Computed values

HSE06 run on vanadium copper telluride (VCuTe2) (space group P21/m, no. 11), magnetic configuration: parallel finished: theoretical energy band gap = 0.00 eV
HSE06 run on magnesium yttrium oxide (Mg3Y2O6) (space group R3m, no. 160) finished: volumetric mass density = 3.843 g/cm^3, average nearest-neighbor distance = 2.019 Å, unit cell dimension a = 3.537 Å, unit cell dimension c = 41.49 Å, mean first-shell distance at the Y site = 2.222 Å
r2SCAN+D3(BJ) run on magnesium silver zirconium selenide (MgAg2ZrSe4) (space group I-4, no. 82) finished: direction-averaged hole mass m_h (harmonic mean) = 1.129 m_e
SevenNet-0 (machine-learned potential) run on BaSiOSe2 (space group P212121) finished: shear modulus (VRH average) = 9.63 GPa, aggregate Young's modulus Y (VRH) = 25.32 GPa, Poisson's ratio (Hill) = 0.314, longitudinal wave speed c_L in a polycrystal = 2.898 km/s, polycrystalline shear wave velocity = 1.509 km/s, Θ_D (elastic) = 168.3 K
PBEsol run on intermetallic Fe2Pt3Al (space group Cmmm, no. 65), magnetic ordering: ferromagnetic finished: unit cell dimension a = 3.879 Å, cell length b = 11.65 Å, unit cell dimension c = 7.248 Å, volumetric mass density = 14.68 g/cm^3, average nearest-neighbor distance = 2.627 Å
HSE06 run on intermetallic Ga2RuIr (space group Fm-3m, no. 225) finished: mean density of states in a window of roughly ±0.2 eV centred on E_F = 0.190 states/eV per atom, shear modulus (VRH average) = 118.7 GPa, aggregate Young's modulus Y (VRH) = 306.5 GPa, elastic stiffness c11 = 415.9 GPa, elastic stiffness c12 = 158.6 GPa, elastic stiffness c44 = 112.5 GPa
LDA run on Sb4N6Se (space group Pnnm, no. 58), 2 GPa finished: volume per atom = 14.9 Å3/atom
HSE06+D3 run on C20H17N3O3 (space group P1, no. 1), 4 GPa finished: theoretical E_g (direct) = 4.082 eV
SevenNet-l3i5 (machine-learned potential) run on K2PbF2I4 (space group I4/mmm, no. 139) (remark: without LO-TO splitting) finished: top zone-centre optical mode = 378 cm^-1
HSE12s run on Mn5PtPdNi3 (space group Amm2) finished: theoretical energy band gap = 0.00 eV
HSE06 run on ordered SnS0.5Se0.125Te0.375 (space group C2/m, no. 12), uniaxial strain ε = +1% along [001] finished: theoretical energy band gap = 0.00 eV
MACE-MPA-0 (machine-learned potential) run on intermetallic NbMoTi6 (space group P4/mmm, no. 123) finished: volume per atom = 16.8 Å3/atom
r2SCAN run on CuAl2-type AgIn2, uniaxial strain ε = +1% along [110] (remark: doubtful: the k-mesh, or the interpolation on it, may be too coarse) finished: energy difference ΔE with respect to the unstrained lattice = -0.028 meV per atom, longitudinal stress in uniaxial tension (+) or compression (−) = 0.094 GPa
PET-OMat-S (machine-learned potential) run on intermetallic Mn2Rh5Cu (space group I4/mmm, no. 139), 12 GPa (remark: not the ground state) finished: volume per atom = 12.4 Å3/atom
rVV10 run on C6H8N2O3 (space group C2/c, no. 15), 1.5 GPa finished: theoretical energy band gap = 3.03 eV
PBEsol run on Eu2H3Cl (space group P-3m1, no. 164), (0001) plane strained biaxially by +0.8% finished: unit cell dimension a = 3.969 Å, unit cell dimension c = 6.520 Å, volumetric mass density = 6.393 g/cm^3, average nearest-neighbor distance = 2.459 Å, minimum first-shell distance around Cl = 2.992 Å, longest Cl–X distance (X = first-shell neighbor) = 3.260 Å
PBEsol run on ordered Hf1.5Zr0.5BiAs (space group P3m1, no. 156) finished: ΔE_f = -0.73 eV/atom
r2SCAN run on Ga5N2P2Sb (space group R3m, no. 160) finished: theoretical energy band gap = 0.00 eV
LDA run on tantalum niobium molybdenum arsenide (TaNb2MoAs4) (space group Pmm2, no. 25) (remark: doubtful: the average over energy may be far from the value at the Fermi level itself, and can even change the other way) finished: mean density of states in a window of roughly ±0.2 eV centred on E_F = 0.373 states/eV per atom
r2SCAN50 run on chromium hexafluoride (CrF6) (space group R-3, no. 148), 4 GPa finished: theoretical E_g (direct) = 5.984 eV
PBEsol+DMFT run on FeNi2Al4 (space group I4/mmm) finished: maximum long-time d-shell magnetic moment in the paramagnetic phase = 0.572 Bohr magnetons, max. d-shell μ_inst = 1.724 Bohr magnetons, mass enhancement m*/m = 1.553
r2SCAN-L run on intermetallic MnZn (space group P4/mmm, no. 123), using the MnAl cell parameters finished: theoretical energy band gap = 0.00 eV
HSE06 run on lanthanum silver carbide (LaAgC) (space group P4/nmm, no. 129), using the LaAgO cell parameters finished: theoretical energy band gap = 0.00 eV
HSE06 run on copper chromium tantalum sulfide (Cu2Cr3TaS8) (space group R-3m, no. 166) (remark: not the ground state) finished: net magnetization = 0.64 μB per atom
rVV10 run on C10H12N2S4 (space group P-1, no. 2) finished: ΔE_f = -0.12 eV/atom
r2SCAN run on Ag6AsPTe8 (space group Pm, no. 6) finished: mean density of states in a window of roughly ±0.4 eV centred on E_F = 0.210 states/eV per atom
PBEsol run on sodium cadmium indium sulfide (NaCd2InS4) (space group Cm, no. 8) finished: median energy of optical transitions = 5.440 eV
rev-vdW-DF2 run on Ti3S4Te2 (space group P3m1, no. 156) finished: mean density of states in a window of roughly ±0.2 eV centred on E_F = 0.425 states/eV per atom
PET-OMat-S (machine-learned potential) run on barium titanium ruthenium oxide (Ba2TiRuO6) (space group P4/mmm, no. 123), ordered, space group P4/mmm, 67% unlike pairs finished: volume per atom = 13.1 Å3/atom
HSE06 run on scheelite-type lutetium arsenate, using the LuVO4 cell parameters finished: theoretical E_g (direct) = 5.728 eV
r2SCAN run on strontium lead nitride (SrPb2N2) (space group P-3m1, no. 164) finished: elastic stiffness c33 = 31.78 GPa, elastic stiffness c44 = 12.01 GPa, Poisson's ratio (Hill) = 0.241, longitudinal wave speed c_L in a polycrystal = 2.884 km/s, polycrystalline shear wave velocity = 1.684 km/s, Θ_D (elastic) = 201.3 K
rev-vdW-DF2 run on CrFBr2 (space group Immm, no. 71) finished: ΔE_f = -1.56 eV/atom